{"compound": "PbTi2SnO6", "space_group": "#123", "method": "MACE-MPA-0 (machine-learned potential)", "remark": "without LO-TO splitting", "highest Γ-point phonon frequency [cm-1]": 645}
{"compound": "Be2LuN2Cl", "space_group": "#187", "method": "PET-OMAD-S+D3(BJ) (machine-learned potential)", "remark": "without LO-TO splitting", "highest Γ-point phonon frequency [cm-1]": 768}
{"compound": "Ce2TiO6", "space_group": "#164", "method": "BLYP+U", "remark": "without LO-TO splitting", "highest Γ-point phonon frequency [cm-1]": 564}
{"compound": "cubic CsPbBr3", "space_group": "Pm-3m", "method": "GGA-PBE", "remark": "without LO-TO splitting", "highest Γ-point phonon frequency [cm-1]": 71}
{"compound": "Cr2MoO9", "space_group": "#65", "method": "CHGNet 0.3.0 (machine-learned potential)", "remark": "without LO-TO splitting", "highest Γ-point phonon frequency [cm-1]": 625}
{"compound": "Zr2MoN3", "space_group": "#71", "method": "MACE-MPA-0 (machine-learned potential)", "remark": "without LO-TO splitting", "highest Γ-point phonon frequency [cm-1]": 455}
{"compound": "HfPtS4", "space_group": "#10", "system": "-1% uniaxial strain parallel to [100]", "method": "MACE-MPA-0+D3(BJ) (machine-learned potential)", "remark": "without LO-TO splitting", "highest Γ-point phonon frequency [cm-1]": 342}
{"compound": "ZnCdGaAl3O8", "space_group": "#160", "system": "+1.5% biaxial strain in (0001), no Poisson relaxation", "method": "MACE-MPA-0 (machine-learned potential)", "remark": "without LO-TO splitting", "highest Γ-point phonon frequency [cm-1]": 731}
{"compound": "Pb6S3Se2Te", "space_group": "#10", "method": "PET-OMat-S (machine-learned potential)", "remark": "without LO-TO splitting", "highest Γ-point phonon frequency [cm-1]": 183}
{"compound": "MgZnO2", "space_group": "#164", "system": "+2.4% uniaxial strain parallel to [11-20]", "method": "rigid-ion Morse (force field)", "remark": "without LO-TO splitting", "highest Γ-point phonon frequency [cm-1]": 711}
{"compound": "GaAlBN3", "space_group": "#156", "method": "PET-MAD-S 1.6 (machine-learned potential)", "remark": "without LO-TO splitting", "highest Γ-point phonon frequency [cm-1]": 1112}
{"compound": "In2PAs", "space_group": "#115", "system": "-1% equibiaxial strain in (100)", "method": "GFN1-xTB (tight binding)", "remark": "without LO-TO splitting", "highest Γ-point phonon frequency [cm-1]": 335}